| Formula | Space group | System | Theory | net spin moment [μ_B/atom] |
|---|---|---|---|---|
| Mg2MnPN4 | Fmm2 | - | MS-B86bl | 0.0 |
| Fe<sub>2</sub>Al<sub>3</sub> | P-3m1, #164 | constrained to the Fe<sub>2</sub>Ga<sub>3</sub> lattice | LDA | 0.5 |
| CrPt<sub>4</sub> | P-1, #2 | (100) in-plane biaxial strain of -3.6%, no out-of-plane cell relaxation | PBEsol | 0.0 |
| Fe<sub>3</sub>Co<sub>3</sub>Cu<sub>4</sub> | P3m1, #156 | - | HSE06 | 1.5 |